{"formula": "Zn5CdMgO7", "sg": "R3m", "case": "pressurized to 5 GPa", "xc": "r2SCAN", "dilatation ΔV/V [%]": -3.313}
{"formula": "Hf4Ru3Zn", "sg": "P4/mmm", "case": "at 6 GPa", "xc": "r2SCAN", "dilatation ΔV/V [%]": -3.078}
{"formula": "Rb4PtAs2", "sg": "R-3m", "case": "at 6 GPa", "xc": "r2SCAN", "dilatation ΔV/V [%]": -20.67}
{"formula": "TaAuBr6", "sg": "R-3", "case": "pressurized to 2 GPa", "xc": "HSE06", "dilatation ΔV/V [%]": -8.616}
{"formula": "GaZn3Y4", "sg": "R-3m", "case": "pressurized to 1 GPa", "xc": "r2SCAN", "dilatation ΔV/V [%]": -1.444}
{"formula": "Co5Fe3Mn2", "sg": "P4/mmm", "case": "pressurized to 3 GPa", "xc": "PBEsol", "dilatation ΔV/V [%]": -1.369}
{"formula": "Ni2AsI", "sg": "R3m", "case": "pressurized to 1 GPa", "xc": "r²SCAN+rVV10", "dilatation ΔV/V [%]": -2.381}
{"formula": "Al8Ir", "sg": "I4/mmm", "case": "pressurized to 10 GPa", "xc": "r2SCAN", "dilatation ΔV/V [%]": -6.941}